Simulation summary

Within ωB97M-V//ωB97X-D3(BJ), the gas-phase dissociative ionization e⁻ + GaMe3(PMe3) → GaMe3⁺ + PMe3 + 2 e⁻ (remark: not checked against measurements) is found to have a minimum energy thermochemically required for the reaction at 0 K of 9.29 eV.

the gas-phase ion-pair formation e⁻ + GeH(OMe) → Ge(OMe)⁺ + H⁻ + e⁻ was studied in PBE0-D3(BJ)//ωB97X-D3(BJ) (remark: not checked against measurements), where its minimum energy thermochemically required for the reaction at 0 K equals 8.75 eV.

dissociative electron capture by gaseous SbCl₂Br to give SbCl₂ + Br⁻ was studied in PBE0-D3(BJ)//ωB97X-D3(BJ) (remark: not checked against measurements), where its minimum energy thermochemically required for the reaction at 0 K equals -0.44 eV.

Within CCSD(T)//ωB97X-D3(BJ), the ion-pair process e⁻ + MnH(CO)₂ → [MnH(CO)]⁻ + [CO]⁺ + e⁻ (gas phase) (remark: not checked against measurements; a ground state's spin is unsure) is found to have a minimum energy thermochemically required for the reaction at 0 K of 13.95 eV.

Within r2SCAN-D4//ωB97X-D3(BJ), the gas-phase dissociative ionization e⁻ + TaCl4(OtBu) → TaCl4⁺ + OtBu + 2 e⁻ (remark: not checked against measurements) is found to have a minimum energy thermochemically required for the reaction at 0 K of 11.25 eV.

Within CCSD(T)//ωB97X-D3(BJ), the polar dissociation of an isolated SiClBr₃ molecule to SiClBr₂⁺ and Br⁻ by electron impact (remark: not checked against measurements) is found to have a minimum energy thermochemically required for the reaction at 0 K of 8.19 eV.

Within ωB97M-V//ωB97X-D3(BJ), the gas-phase electron-impact dissociative ionization SiOBr₂ + e⁻ → O⁺ + SiBr₂ + 2e⁻ (remark: not checked against measurements) is found to have a minimum energy thermochemically required for the reaction at 0 K of 19.14 eV.

the gas-phase dissociative ionization e⁻ + Si(allyl)Me3 → Si(allyl)Me2 + CH3⁺ + 2 e⁻ was studied in CCSD(T)//ωB97X-D3(BJ) (remark: not checked against measurements), where its minimum energy thermochemically required for the reaction at 0 K equals 13.71 eV.

Within ωB97M-V//ωB97X-D3(BJ), the gas-phase dissociative ionization e⁻ + WOCl4(AsH3) → WOCl4 + AsH3⁺ + 2 e⁻ (remark: not checked against measurements) is found to have a minimum energy thermochemically required for the reaction at 0 K of 10.04 eV.

Within r2SCAN-D4//ωB97X-D3(BJ), Br atom elimination from NiOBr upon gas-phase electron capture to leave the NiO⁻ anion (remark: not checked against measurements; a ground state's spin is unsure) is found to have a minimum energy thermochemically required for the reaction at 0 K of 1.74 eV.

Within B2GP-PLYP-D3(BJ)//ωB97X-D3(BJ), electron ionization of gaseous Pt(CO)₄ with neutral loss of Pt(CO)₃ to leave CO⁺ and 2 free electrons (remark: not checked against measurements) is found to have a minimum energy thermochemically required for the reaction at 0 K of 14.76 eV.

dissociative electron capture by gaseous GaF₂(OH) to give GaF(OH) + F⁻ was studied in PBE0-D3(BJ)//ωB97X-D3(BJ) (remark: not checked against measurements), where its minimum energy thermochemically required for the reaction at 0 K equals 1.83 eV.

Within PBE0-D3(BJ)//ωB97X-D3(BJ), the gas-phase ion-pair formation e⁻ + SnF4(PMe3) → SnF3(PMe3)⁺ (as loosely held pieces) + F⁻ + e⁻ (remark: not checked against measurements) is found to have a minimum energy thermochemically required for the reaction at 0 K of 6.53 eV.

Within PBE0-D3(BJ)//ωB97X-D3(BJ), the gas-phase dissociative ionization e⁻ + MeSO3H → SO2(OH) + CH3⁺ + 2 e⁻ (parent molecule: methanesulfonic acid) (remark: not checked against measurements) is found to have a minimum energy thermochemically required for the reaction at 0 K of 13.19 eV.

the polar dissociation of an isolated NHCl₂ molecule to NCl₂⁺ and H⁻ by electron impact was studied in PBE0-D3(BJ)//ωB97X-D3(BJ) (remark: not checked against measurements), where its minimum energy thermochemically required for the reaction at 0 K equals 12.69 eV.

Within ωB97M-V//ωB97X-D3(BJ), dissociative electron ionisation of an isolated SbCl₂(SH) molecule into SbCl₂⁺, neutral SH and 2 outgoing electrons (remark: not checked against measurements) is found to have a minimum energy thermochemically required for the reaction at 0 K of 10.89 eV.

the gas-phase dissociative ionization e⁻ + Fe(O2CH)2 → Fe(O2CH) + O2CH⁺ (rearranged) + 2 e⁻ was studied in B2GP-PLYP-D3(BJ)//ωB97X-D3(BJ) (remark: not checked against measurements; a ground state's spin is unsure), where its minimum energy thermochemically required for the reaction at 0 K equals 12.45 eV.

the gas-phase dissociative ionization e⁻ + AlEt2Cl → AlEtCl + C2H5⁺ + 2 e⁻ was studied in r2SCAN-D4//ωB97X-D3(BJ) (remark: not checked against measurements), where its minimum energy thermochemically required for the reaction at 0 K equals 11.24 eV.

Within B2GP-PLYP-D3(BJ)//ωB97X-D3(BJ), the gas-phase dissociative electron attachment e⁻ + SiHBr2I → SiHBrI + Br⁻ (remark: not checked against measurements) is found to have a minimum energy thermochemically required for the reaction at 0 K of 0.53 eV.

Within ωB97M-V//ωB97X-D3(BJ), the gas-phase electron-impact dissociative ionization SiHClBr₂ + e⁻ → Cl⁺ + SiHBr₂ + 2e⁻ (remark: not checked against measurements) is found to have a minimum energy thermochemically required for the reaction at 0 K of 17.66 eV.

the gas-phase dissociative ionization e⁻ + SiH(OEt)2 → Si(OEt)2 + H⁺ + 2 e⁻ was studied in CCSD(T)//ωB97X-D3(BJ) (remark: not checked against measurements), where its minimum energy thermochemically required for the reaction at 0 K equals 15.29 eV.

the gas-phase dissociative ionization e⁻ + CH2FCH2 → CH2FCH + H⁺ + 2 e⁻ (parent molecule: 2-fluoroethyl radical) was studied in r2SCAN-D4//ωB97X-D3(BJ) (remark: not checked against measurements; a ground state's spin is unsure), where its minimum energy thermochemically required for the reaction at 0 K equals 18.12 eV.

Within PBE0-D3(BJ)//ωB97X-D3(BJ), the gas-phase dissociative ionization e⁻ + SeO2Br2 → SeO2Br⁺ (rearranged) + Br + 2 e⁻ (remark: not checked against measurements) is found to have a minimum energy thermochemically required for the reaction at 0 K of 10.71 eV.

the gas-phase dissociative ionization e⁻ + SF5Br → SF5 + Br⁺ + 2 e⁻ was studied in r2SCAN-D4//ωB97X-D3(BJ) (remark: not checked against measurements), where its minimum energy thermochemically required for the reaction at 0 K equals 13.59 eV.

the P(OH)⁻ + OH channel of dissociative attachment to P(OH)₂ in the gas phase was studied in B2GP-PLYP-D3(BJ)//ωB97X-D3(BJ) (remark: not checked against measurements), where its minimum energy thermochemically required for the reaction at 0 K equals 3.51 eV.

Within B2GP-PLYP-D3(BJ)//ωB97X-D3(BJ), the gas-phase dissociative electron attachment e⁻ + AlMe2(OSiMe3) → AlMe(OSiMe3) + CH3⁻ (remark: not checked against measurements) is found to have a minimum energy thermochemically required for the reaction at 0 K of 3.50 eV.

the ion-pair process e⁻ + BH(NH₃) → [BH]⁻ + [NH₃]⁺ + e⁻ (gas phase) was studied in r2SCAN-D4//ωB97X-D3(BJ) (remark: not checked against measurements; a ground state's spin is unsure), where its minimum energy thermochemically required for the reaction at 0 K equals 10.55 eV.

Within r2SCAN-D4//ωB97X-D3(BJ), the gas-phase electron-impact dissociative ionization AsHI + e⁻ → H⁺ + AsI + 2e⁻ (remark: not checked against measurements) is found to have a minimum energy thermochemically required for the reaction at 0 K of 16.33 eV.

Within ωB97M-V//ωB97X-D3(BJ), the MnH(CO)⁻ + CO channel of dissociative attachment to MnH(CO)₂ in the gas phase (remark: not checked against measurements; a ground state's spin is unsure; spin-contaminated) is found to have a minimum energy thermochemically required for the reaction at 0 K of -0.15 eV.

Within ωB97M-V//ωB97X-D3(BJ), the gas-phase dissociative electron attachment e⁻ + TaCl(NMe2) → TaCl + NMe2⁻ (remark: not checked against measurements; a ground state's spin is unsure; spin-contaminated) is found to have a minimum energy thermochemically required for the reaction at 0 K of 3.72 eV.

Within B2GP-PLYP-D3(BJ)//ωB97X-D3(BJ), the electron-induced fragmentation of a free La(SH) molecule into a singly charged lanthanum cation, neutral SH and 2 outgoing electrons (remark: not checked against measurements; an atom's spin-orbit lowering may be too small) is found to have a minimum energy thermochemically required for the reaction at 0 K of 9.50 eV.

Within PBE0-D3(BJ)//ωB97X-D3(BJ), the gas-phase dissociative electron attachment e⁻ + HMe-amd → CH3NC(CH3)NH + CH3⁻ (parent molecule: N,N'-dimethylacetamidine) (remark: not checked against measurements) is found to have a minimum energy thermochemically required for the reaction at 0 K of 3.35 eV.